Computed values

According to HSE03, Pd4RuSc5 in #123 has a theoretical bandgap energy of 0.00 eV.
According to PBEsol, the (010) surface of RaAg2SnS4 in I222 (14.5 Å film) has a theoretical bandgap energy of 0.94 eV.
According to HISS, Cu3SbTe4 in #121 has a theoretical bandgap energy of 0.00 eV.
According to PBEsol, the (001) Ni8Te surface in #139 (3.6 Å thick) has a theoretical bandgap energy of 0.00 eV.
According to PBEsol, Ir4Fe3Cr in #139 (remark: doubtful) has a theoretical bandgap energy of 0.00 eV.
According to PBEsol+DMFT, AlCoCr2Y2 in #12 has a theoretical bandgap energy of 0.00 eV.
According to vdW-DF-cx, a thin film exposing the (100) face of ZnCu2Au (approx. thickness 8 Å, Pd instead of the outermost Au) has a theoretical bandgap energy of 0.00 eV.
At the HSE06 level, Sn3GeSi2 in #119 shows a theoretical bandgap energy of 0.83 eV.
According to LDA, Zr4GeSi in P4/mcc has a theoretical bandgap energy of 0.00 eV.
At the HSE06 level, BaMgAsH in P4/nmm shows a theoretical bandgap energy of 2.01 eV.
At the r2SCAN level, the (100) Al3Ag8 surface in #12 (8.8 Å thick) shows a theoretical bandgap energy of 0.00 eV.
According to r2SCAN+rVV10, the (110) FeCr4Nb5 surface in #123 (4.3 Å thick) has a theoretical bandgap energy of 0.00 eV.
At the PBEsol level, La3MnInS7 in P63 (remark: not the ground state; doubtful) shows a theoretical bandgap energy of 0.41 eV.
At the HISS level, the (001) surface of Sc2Te3 in Fddd (12.2 Å film) shows a theoretical bandgap energy of 1.62 eV.
At the HSE06 level, YSnSbO6 in P-31m shows a theoretical bandgap energy of 3.60 eV.
According to r2SCAN+SOC, the (100) surface of Nb2WSi2 in P4/mbm (13.1 Å film) has a theoretical bandgap energy of 0.00 eV.
According to r2SCAN+rVV10, the (11-20) Nb3TiC2As2 surface in #156 (4.9 Å thick) has a theoretical bandgap energy of 0.00 eV.
According to PBEsol, the (110) Sn4CuAu2 surface in #12 (7.7 Å thick) has a theoretical bandgap energy of 0.00 eV.
At the HISS+SOC level, a sheet of Ag2TeI6 in P-31m (2 layers) shows a theoretical bandgap energy of 2.05 eV.
At the r2SCAN level, the (10-11) surface of Ni2CuSn4 in R-3m (7.1 Å film) shows a theoretical bandgap energy of 0.00 eV.
According to v2-sregTM, Au3LaGe in #8 has a theoretical bandgap energy of 0.00 eV.
According to GAM, TaTi4N4 in #87 has a theoretical bandgap energy of 0.00 eV.
According to HSE06, the (11-20) Al3Ga2PAs4 surface in #160 (6.0 Å thick) has a theoretical bandgap energy of 0.95 eV.
According to r2SCAN, the (100) Ru3TaTi2 surface in #65 (8.7 Å thick) has a theoretical bandgap energy of 0.00 eV.